DFT results

We ran RPBE on a vacancy–nitrogen defect pair (V_S–N_S) in molybdenite (molybdenum disulfide) (P6₃/mmc) (2H polytype, at the measured lattice, charge -1, C3v symmetry) and found that its average distance between the defect N atom and 3 neighboring Mo atoms is 1.947 angstrom.